MS2 predicts that zinc-blende SiGe (F-43m, #216) has a volume of 21.2 Å³/atom.
DFT (PBEsol) gives Mn9Cu3CN2 (P-3m1, #164) a theoretical band gap of 0.00 eV.
DFT-LDA gives TaNbN2Br2 (P3m1) a density of states within about 0.4 eV of the Fermi level of 0.423 states/eV per atom and an energy of mixing from NbNBr and TaNBr in the P3m1 structure of -17.82 meV/atom.
r2SCAN+D3(BJ) gives Tl (Im-3m) a bulk modulus of 35 GPa. Measurements on Tl (P63/mmc) find a bulk modulus of 36.6 GPa (piston-cylinder compression).